DFT results

DFT-PBEsol gives BaSi2 (space group P6/mmm) (-0.5% uniaxial strain along [1-100]) an average lateral strain of 0.237 %.

PBE0 predicts that monoclinic ZrPtSe4 (space group P2/m) (uniaxial strain ε = -1.5% along [100]) has a calculated energy gap of 0.93 eV.